First-principles data

At the r2SCAN meta-GGA level, the (010) AlMg$_{15}$Te$_8$Se$_8$ surface [Cm] shows a surface formation energy of 0.54 J/m2.